K2ThSnSe4 (No. 10) | HLE17 | harmonic mean of the directional hole effective masses: 0.890 m_e
Al3Ni2 (No. 71), +2% biaxial strain in the (100) plane | BEEF-vdW | DOS within ~0.2 eV of EF: 0.450 states/eV per atom | strain energy Es: 7.564 meV per atom | mean in-plane normal stress in the tension-positive convention: 4.349 GPa
orthorhombic bismuth metasilicate (No. 36) | r²SCAN | wavenumber of the lowest-lying optical phonon at the Brillouin zone centre (negative if imaginary): 55.51 cm-1 | mean high-frequency relative permittivity: 4.551 | long-wavelength refractive index n∞ averaged over polarisation directions: 2.133
CaLa2Li3 (No. 123) | r²SCAN | ΔHf: 0.1 eV per atom
CaSnP2 (I-42d) | GGA-PBEsol (remark: doubtful) | low-frequency dielectric constant: 19
Rb2SrPb2Se4 (No. 12) | TASK | conduction-band effective mass: 0.43 m_e
CuC2N2Se2 (No. 2), on the lattice of CuC2N2S2 | HSE06+D3(BJ) | magnetic moment: 0.1 μB/atom
ordered W0.5Mo0.5Ni (No. 6) | HSE (remark: doubtful: it includes the strain energy of another functional's geometry) | ΔHf: 0.1 eV per atom